Calculated properties

Ir(111), with a quarter layer of O in fcc hollows (2×2), Cl atom (in Cl4Nb; bonded to Nb) of reacted NbCl5 (split into Cl4Nb (on Ir and O) and Cl (on Ir)), coverage 0.98 per nm² by r2SCAN ΔSCF on r2SCAN+rVV10 geometries (remark: its lab check passed, but had no case like this; other products may be lower) → Cl 2p3/2 core-level binding energy relative to E_F (calibrated against one experimental peak) 197.51 eV
wurtzite gallium mononitride, Mn_Ga-In_Ga associate, charge 0, spin 2, about Cs symmetry, nucleus: Ga with 4 N at 1.93 to 1.96 Å, 3.23 Å from the atom with the most spin, mean of 2 alike by r2SCAN on HSE06 geometries (remark: the isotropic part lacks core polarization; in a test radical the isotropic part was over 25% off the all-electron value) → A_iso(⁶⁹Ga) 22.1 MHz, axial hyperfine coupling constant b of ⁶⁹Ga (with A∥ = a + 2b) 1.47 MHz
anatase titanium(IV) oxide, vanadium dopant on a Ti site, charge 0, spin 1/2, about Cs symmetry, nucleus: O with 2 Ti at 1.91 to 1.96 Å and 1 V at 2.00 Å, 2.0 Å from the atom with the most spin by DD-PBE0 on HSE06 geometries → isotropic ¹⁷O HFCC 3.08 MHz, axial component of the ¹⁷O hyperfine tensor, (A∥ − A_iso)/2 -0.94 MHz, electric quadrupole interaction constant eQV_zz/h of O-17 -1.85 MHz, Voronoi spin population of the atom -0.001 electrons
clean Al(111) single-crystal surface, ordered monolayer of the sulfonic acid C8H18O3S (R-SO3H → RSO3* + ½ H2, R = octyl) by optB88-vdW on rev-vdW-DF2 geometries (remark: not checked against measurements; a thicker slab binds a little more weakly; a small difference, which magnifies errors) → reaction energy per additional molecule as coverage goes from 3.63 to 4.15 nm⁻² (negative if favourable) -3.3 eV, reaction energy per additional molecule as coverage goes from 4.15 to 4.84 nm⁻² (negative if favourable) -2.2 eV
Ni2Si (dinickel silicide) (space group Pnma), free-standing 1.23 nm thick (100) film, 30 atomic planes thick, nickel outermost on each side, initially 0.63 Å from the nickel plane beneath, conduction along [010] at 300 K by RPBE on rescaled r2SCAN geometries (remark: not checked against measurements) → Sharvin conductance per unit width with E_F shifted by -0.2 eV 10.6 G₀/nm, Sharvin conductance per unit width with E_F shifted by -0.1 eV 10.2 G₀/nm, Sharvin conductance per unit width with E_F shifted by +0.1 eV 6.79 G₀/nm, Sharvin conductance per unit width with E_F shifted by +0.2 eV 6.62 G₀/nm
SiCl2OC(CH3)(CHC(CH3)(O)) adsorbed on Sc/Si-terminated ScSi(010) (axes c < a < b) by rev-vdW-DF2 → closest C(ads)–Sc(surf) contact 2.36 Å, closest O(ads)–Sc(surf) contact 2.02 Å, closest H(ads)–Sc(surf) contact 2.27 Å, closest Si(ads)–Sc(surf) contact 2.76 Å, closest Cl(ads)–Sc(surf) contact 2.60 Å, longest C-C bond length in the adsorbate 1.51 Å
vacant O site near the boundary between Al2SiO5 and GaN(0001), d = 4.0 Å into a-Al2SiO5 from interface 1 (GaN Ga face (0001) / Al2SiO5), site bonded to 2×Al + 1×Si by r²SCAN (remark: one site in one model; shallow levels aren't counted; a nearby site is lower; a lower state of another sort isn't counted; includes a wider rearrangement of the stack; a lower structure may be missing) → charge state with minimum formation energy at the GaN VBM 2 e, stable defect charge state at E_F = E_C of GaN 0.00 e
uncovered (110) face of molybdenum, C atom (in C8H24N4Ta; bonded to 3 H and N; one of 8 alike) of reacted Ta(NMe2)5 (split into C8H24N4Ta (on Mo) and C2H6N (on Mo)), coverage = 0.89/nm2 by RPBE ΔSCF on r2SCAN+rVV10 geometries (remark: not checked against measurements; other products may be lower; the hole is probably overscreened in this small cell; a charge-transfer final state, so the main line may lie higher) → C 1s binding energy plus the adsorbate-free surface's work function, minus the 1s binding energy of C bonded to 3 H and N in gas-phase Ta(NMe2)5 -0.11 eV
Pd at the coincidence boundary between Mo (110) and TiN (001), one impurity atom per 0.84 nm², near-coincidence match of 12:10 surface cells, in-plane rotation 26.2°, misfit accommodated by straining TiN -1.9% and -4.1% by GGA-PBEsol (remark: not checked against measurements; an idealized interface, with no sites tried inside the TiN) → segregation energy at the most stable site, relative to a substitutional site in bulk Mo (negative = favorable segregation) -1.20 eV
ferroelectric Pca21-phase HfO2 with uncompensated V_O (3.12% of O sites), (111) film at 0% biaxial strain, Hf32O62 cell, lowest unconstrained path found for polarization reversal in 32 formula units by GGA-PBEsol (remark: not checked against measurements; a path that begins at a vacancy wasn't tried) → energy barrier for polarization reversal 49.7 meV per formula unit
α-cristobalite SiO2(101) surface with 4.9 single silanol groups per nm², band of the umbrella of CH3 bonded to C (one mode per cell) at the reacting site after the step O-SiMe3* + ZnEt2 → O-ZnEt* + SiMe3Et (earlier: SiMe3(NMe2) binds at O-H and loses NMe2 as HNMe2), slab model with a cell area of 1.6 nm² by rev-vdW-DF2 (remark: not checked against measurements; the product may have lower forms) → IR band intensity per simulation cell (electric field along the surface normal) 0.3 km/mol
In-Ga-Zn oxide (amorphous, 5:1:6 metal atomic ratio), Zn atom (bonded to 4 O; 2.59 Å from the defect) at an O vacancy with one H 3.7 Å away (charge -1; as H on metal; the missing O was bonded to 2 In and 2 Zn; the metals nearest to the vacant site are Zn at 1.8 Å, In at 2.0 Å, Zn at 2.3 Å, In at 2.7 Å and In at 3.4 Å) by r²SCAN (remark: such values missed their lab check; a learned potential made the glass; it may ionize in a larger cell; metals trap two of the electrons, and in HSE06 such forms are almost never as stable as charge +1) → ⁶⁷Zn quadrupolar coupling constant C_Q 21.0 MHz, asymmetry parameter of the nuclear quadrupole interaction 0.55
Ca/Ge co-doped zinc-blende GaN (12.5% Ca and 12.5% Ge, as fractions of cation sites), fully relaxed, single Ga36Ca6Ge6N48 SQS by r²SCAN (remark: not checked against measurements) → energy difference from the wurtzite phase, E − E_wurtzite 4.1 meV per formula unit
bare W(110), surface W atom (bonded to 10 W, and to W of the adsorbate; level with the adsorbate-free surface's top heavy atom; one of 2 alike) beside reacted WOCl4 (split into ClOW (on W) and 3 × Cl (on W)), coverage 0.88 per nm² by r2SCAN ΔSCF on r2SCAN+rVV10 geometries (remark: its lab check passed, but had no case like this; other products may be lower) → W 4f7/2 core-level binding energy relative to E_F (calibrated against one experimental peak) 31.00 eV, W 4f7/2 binding energy shift relative to the substrate peak -0.39 eV, initial-state contribution to the W 4f7/2 core-level shift relative to the substrate peak -0.36 eV, final-state contribution to the W 4f7/2 core-level shift relative to the substrate peak -0.03 eV
an N dangling bond (backed by three Ga) with added H near the interface of Si3N4 on the polar faces of GaN, 1.0 Å into the GaN from interface 2, the N face, (000-1), of GaN against Si3N4 by HSE (remark: one site in one model; a lower structure may be missing; not checked against measurements) → passivation energy referenced to molecular H2 (negative = exothermic, E_F at mid-gap of GaN) -2.31 eV
reaction Ru(PhEt)* + O* → Ru* + cyclo[C(CH2CH3)CH(O)CHCHCHCH]* on Ru(10-15), PhEt: ethylbenzene by harmonic transition-state theory on r2SCAN+rVV10//rev-vdW-DF2 (remark: the same calculation in rev-vdW-DF2 missed its lab check on barriers; an adsorbate's ring lies on the surface, and has nearly left its metal; the barrier may be too low, as DFT didn't follow the whole path; a much lower path may exist; only an estimate, as no saddle converged) → log10 k_fwd (s⁻¹ per site, unit coverages) at 200 °C -22.5, log10 k_fwd (s⁻¹ per site, unit coverages) at 300 °C -16.1, log10 k_fwd (s⁻¹ per site, unit coverages) at 400 °C -11.6
GeS2 in the amorphous state, reaction S-S + H2 → S-H + H-S of one molecule with one S-S bond, at one 2.05 Å bond picked for a low transition state and as typical, with the attacked S bonded to 1 S and 1 Ge, and the leaving S to 1 S and 1 Ge at an angle of 100° to the bond by PBE0-D3(BJ) on r2SCAN+rVV10 geometries (remark: barely checked against measurements; a learned potential made the glass; other bonds change too; probably about 0.2 eV too low, to judge by coupled cluster on molecules; includes a lasting rearrangement of the glass) → barrier height ΔE‡ relative to the infinitely separated molecule and glass 2.23 eV
oxidative addition RuH2(PF3)3(g) + SiH2Cl2(g) → RuH3(SiHCl2)(PF3)3(g) by ωB97X-D3(BJ) → q_Hirshfeld(Ru) in the first reactant 0.06 e, reacting Si-H bond distance in reactant 2 1.47 Å, Mayer bond order (MBO) of the reactive Si–H bond in the second reactant 0.94, Hirshfeld (stockholder) charge of silicon in the second reactant 0.35 e
one Si atom on free-standing monolayer h-BN with a 21.8° tilt grain boundary of pentagons and heptagons containing B–B bonds, at the permeation transition state, relaxed defect with two inequivalent sides, one labeled upper by r2SCAN+rVV10 (remark: bonds of the sheet break open) → sheet deformation energy 9.12 eV, net spin moment 0.00 μ_B
adlayer of CuCp on Al/Cu-terminated η2-CuAl(001) (axes b < c < a), periodic surface cell of 1.48 square nanometres by rev-vdW-DF2 (remark: not checked against measurements) → ΔE_f per adsorbate at 4.7 nm^-2 vs. Cu(s), CH4(g), H2(g), mean 5.79 eV
a parallel bilayer of MgBr2 on GaSe in AbbA CaB stacking, sites lettered from the bottom, anions in capitals, strained to a common lattice by rev-vdW-DF2 (remark: not checked against measurements) → theoretical VBM–CBM gap 1.76 eV
gaseous Al(MeCp), name: (methylcyclopentadienyl)aluminium by binary-encounter-Bethe (BEB) theory on Hartree-Fock orbitals with an ωB97M-V threshold (remark: this method missed its lab check) → peak electron-impact total ionization cross section (TICS) 16.8 Å²
bare Ni(111), ordered monolayer of the alkyne C10H18 (R-C≡CH → RCC* + ½ H2, R = octyl), 3.85 molecules per nm², 1 per cell by rev-vdW-DF2 (remark: this kind of calculation missed its lab check) → film thickness from the topmost atom of the uncoated substrate to the topmost atom of the monolayer, ignoring hydrogen 8.3 Å
transition state in the aqueous cleavage of the B-O bond of [BF3-OSiH3]⁻ (a cluster model of borosilicate glass) by water (helped by H3PO4), 3 further explicit waters, etchant at 1 mol/L, direct path with no adduct; at this point: B-O forms, B-O breaks and H transfer by B3LYP-D4/C-PCM → boron–oxygen separation along the bond to the leaving group 2.498 Å, imaginary frequency magnitude 141 cm-1, length of the partially formed B-O bond 2.438 Å, angle between the forming bond and the leaving-group bond 169 °
surface-bound CH3CHCHC(CH3)O on aluminum-terminated Ni2Al3(10-11) by detailed balance with unit sticking on r2SCAN+rVV10//rev-vdW-DF2 (remark: the same calculation in rev-vdW-DF2 missed its lab check on binding energies) → log10 of the desorption rate constant in s⁻¹ at 200 °C -16.8, log10 of the desorption rate constant in s⁻¹ at 300 °C -10.6, log10 of the desorption rate constant in s⁻¹ at 400 °C -6.2
diamond cubic elemental silicon (space group Fd-3m), Cr_i-Ga_Si associate, charge 0, spin 5/2, about C3v symmetry, nucleus: Si with 4 Si at 2.32 to 2.42 Å and 1 Cr at 2.50 Å, 2.5 Å from the atom with the most spin, mean of 3 alike by r2SCAN on HSE06 geometries → Voronoi spin population of the atom 0.104 electrons
a-Ga-Zn-O (cation ratio Ga:Zn = 2:1), O atom (bonded to 2 Ga and 1 Zn; 2.71 Å from the defect) at an O vacancy (charge 0; the missing O was bonded to 3 Ga; nearest metals Ga at 1.3 Å, Ga at 1.8 Å, Ga at 2.9 Å, Zn at 3.4 Å and Ga at 3.5 Å) by r²SCAN (remark: not checked against measurements; a learned potential made the glass; includes a lasting rearrangement of the glass; with the core hole its sign may differ) → ΔE_B(O 1s, initial state) with respect to the pristine-film O average -0.56 eV, initial-state contribution to the O 1s binding energy shift, referenced to the same atom with no defect present -0.04 eV
Cu2Al3 (space group P-3m1) by PBEsol on rescaled r2SCAN geometries (remark: not checked against measurements) → bulk ballistic G/A along [1-100] (T = 300 K) 0.591 ×10¹⁵ S/m²
In-Ga-Zn oxide (amorphous, 1:2:1 metal atomic ratio), O atom (bonded to 1 Ga and 2 Zn; 2.95 Å from the defect) at an O vacancy holding one H (charge -1; as H on metal; the missing O was bonded to 1 In, 1 Ga and 1 Zn; nearest metals In at 1.6 Å, Zn at 1.9 Å, Ga at 2.1 Å, Ga at 3.1 Å and Ga at 3.3 Å) by HSE06 on r2SCAN geometries (remark: such values missed their lab check; a learned potential made the glass; it may ionize in a larger cell; metals trap two of the electrons, and in HSE06 such forms are almost never as stable as charge +1; includes a lasting rearrangement of the glass) → C_Q (e²qQ/h) of ¹⁷O 5.95 MHz
Ti(C6H6)2* → Ti(C6H6)* + C6H6* on the Si-terminated C49-TiSi2(021) surface (a < c < b) by RPBE//rev-vdW-DF2 (remark: this method puts whole depositions too far uphill) → ΔE_r (each adsorbed species calculated separately) -1.99 eV
In-Ga-Zn oxide (amorphous, 2:1:3 metal atomic ratio), Ga atom (bonded to 4 O; 3.80 Å from the defect) at an O vacancy (charge +2; the missing O was bonded to 2 In and 1 Zn; nearest metals Zn at 2.4 Å, Zn at 2.6 Å, In at 2.7 Å, In at 3.0 Å and In at 3.1 Å) by HSE06 on r2SCAN geometries (remark: such values missed their lab check; a learned potential made the glass) → ⁷¹Ga quadrupolar coupling constant C_Q 15.9 MHz
HfF4(100) surface, ligand transfer F* + SiCl4 → Cl* + SiFCl3, which hands Cl to a top Hf atom (originally bonded to 6 F; already with 2 Cl in place of as many F), in-plane supercell area: 1.52 nm2 by r2SCAN+rVV10 (remark: this method missed its lab check on barriers) → intrinsic barrier from the adsorbed state 1.27 eV, E_TS relative to the separated reactants 0.90 eV, maximum energy climb along the path through desorption, from any state to a later one 1.27 eV